compound, symmetry, case, method, remark, result
wurtzite Al0.67Sc0.33N with 4.17% Be on the cation sublattice and 4.17% O on the anion sublattice, -, "stress-free, one quasi-random Al30Sc16Be2N46O2 cell", r²SCAN+rVV10, -, mass density ρ 3.362 g cm⁻³; effective polar phonon frequency perpendicular to the c axis 610 cm⁻¹; effective frequency of polar phonons polarised along c 482 cm⁻¹
zinc-blende BN, -, interstitial fluorine (F(i)), HSE06, a lower state may be missing; the host's gap may be too narrow; this method missed its lab check, (+/0) CTL above the VBM 2.82 eV; (+/0) CTL below the CBM 2.97 eV; (0/−) CTL above the VBM 3.75 eV; (0/−) CTL below the CBM 2.04 eV
cubic CoSi2, "Fm-3m, No. 225", "suspended (110)-oriented film, 0.75 nm in thickness,, 4 atomic layers", r2SCAN, this method missed its lab check on elements' work functions, work function 5.04 eV
amorphous phase of In-Ga-Zn-O with 1:3:6 cation stoichiometry, -, "O atom (bonded to 1 Ga and 3 Zn; 3.36 Å from the defect) at an O vacancy holding one H (charge -1; as H on metal; the missing O was bonded to 2 Ga and 2 Zn; nearest metals Ga at 1.3 Å, Zn at 1.8 Å, Zn at 2.0 Å, Zn at 3.1 Å and Ga at 3.6 Å)", LAK on r²SCAN geometries, "such values missed their lab check; a learned potential made the glass; metals trap two of the electrons, and in HSE06 such forms are almost never as stable as charge +1; includes a lasting rearrangement of the glass", ¹⁷O quadrupole coupling C_Q (eQV_zz/h) 2.49 MHz